Calculated properties

According to r2SCAN+rVV10, C24H20N2O6 (P-1) has an electrons per atom (filled shells, N 2p) of 3.6 and a band centre from the valence band top (filled shells, N 2p) of -4.49 eV.
According to r2SCAN+U, crednerite (CuMnO2) has an electrons per atom (filled shells, Cu 3d) of 9.6, a band centre from the valence band top (filled shells, Cu 3d) of -1.63 eV, an electrons per atom (filled shells, Mn 3d) of 4.9, a band centre from the valence band top (filled shells, Mn 3d) of -4.25 eV, an electrons per atom (filled shells, O 2p) of 5.1 and a band centre from the valence band top (filled shells, O 2p) of -4.75 eV.
At the r2SCAN+U level, ZnCoFe4O8 (R3m) shows an electrons per atom (filled shells, O 2p) of 5.2 and a band centre from the valence band top (filled shells, O 2p) of -3.83 eV.
At the r2SCAN level, SrCaMg2Au4 (R-3m) shows an electrons per atom (filled shells, Au 5d) of 9.8 and a band centre from the Fermi level (filled shells, Au 5d) of -4.87 eV.
According to r2SCAN, MgHf5N6 (C2/m) has an electrons per atom (filled shells, Hf 5d) of 2.4, a band centre from the Fermi level (filled shells, Hf 5d) of -4.73 eV, an electrons per atom (filled shells, N 2p) of 4.2 and a band centre from the Fermi level (filled shells, N 2p) of -5.44 eV.
At the r2SCAN level, CsTi5Se8 (C2/m) shows an electrons per atom (filled shells, Cs 5p) of 6.0, a band centre from the Fermi level (filled shells, Cs 5p) of -9.38 eV, an electrons per atom (filled shells, Ti 3d) of 2.7, a band centre from the Fermi level (filled shells, Ti 3d) of -2.55 eV, an electrons per atom (filled shells, Se 4p) of 4.7 and a band centre from the Fermi level (filled shells, Se 4p) of -3.62 eV.
At the r2SCAN level, Ta5Nb3 (P4/mmm) shows an electrons per atom (filled shells, Ta 5d) of 4.0, a band centre from the Fermi level (filled shells, Ta 5d) of -1.67 eV, an electrons per atom (filled shells, Nb 4d) of 4.3 and a band centre from the Fermi level (filled shells, Nb 4d) of -1.69 eV.
According to r2SCAN+rVV10, Cs2PdI2Br4 (I4/mmm) has an electrons per atom (filled shells, Br 4p) of 5.5 and a band centre from the valence band top (filled shells, Br 4p) of -1.96 eV.
According to r2SCAN, HfZrCoNi (F-43m) has an electrons per atom (filled shells, Ni 3d) of 8.8 and a band centre from the Fermi level (filled shells, Ni 3d) of -2.33 eV.
At the r2SCAN level, NbPt6Sn (P4/mmm) shows an electrons per atom (filled shells, Nb 4d) of 4.0, a band centre from the Fermi level (filled shells, Nb 4d) of -4.37 eV, an electrons per atom (filled shells, Pt 5d) of 9.0, a band centre from the Fermi level (filled shells, Pt 5d) of -4.07 eV, an electrons per atom (filled shells, Sn 5s) of 1.4 and a band centre from the Fermi level (filled shells, Sn 5s) of -8.76 eV.
At the r2SCAN level, Cs4RbK3F8 (R-3m) shows an electrons per atom (filled shells, F 2p) of 5.8 and a band centre from the valence band top (filled shells, F 2p) of -0.44 eV.
At the r2SCAN level, La2Pd2Si (Immm) shows an electrons per atom (filled shells, Si 3p) of 3.0 and a band centre from the Fermi level (filled shells, Si 3p) of -2.44 eV.